First-principles data

CoPt7 in I4/mmm was studied in EAM (force field), where its bulk modulus equals 286 GPa.